With r2SCAN meta-GGA, we obtain for CaGe4O9 in C2 an elastic constant (C11) of 188 GPa, an elastic constant (C12) of 80.0 GPa, an elastic constant (C13) of 99.6 GPa, an elastic constant (C22) of 184 GPa, an elastic constant (C23) of 94.0 GPa and an elastic constant (C33) of 255 GPa.